Calculated properties

unimolecular decomposition of isolated LuBr⁺ to Lu and Br⁺
functional: ωB97M-V//ωB97X-D3(BJ)
remark: not checked against measurements; includes a large, rough spin-orbit shift; an atom's spin-orbit lowering may be too small
energy change on dissociation at 0 K: 9.37 eV

gas-phase dissociation MoCp(NH2)⁺ → Mo(NH2)⁺ + Cp
functional: ωB97M-V//ωB97X-D3(BJ)
remark: not checked against measurements
energy change on dissociation at 0 K: 4.61 eV

the gas-phase dissociation HfO(OH)2⁻ → Hf(OH)2⁻ + O
functional: ωB97M-V//ωB97X-D3(BJ)
remark: not checked against measurements
energy change on dissociation at 0 K: 7.95 eV

gas-phase dissociation Hf(NMe2)(OH)2⁻ → Hf(OH)2⁻ + NMe2
functional: ωB97M-V//ωB97X-D3(BJ)
remark: not checked against measurements
energy change on dissociation at 0 K: 3.88 eV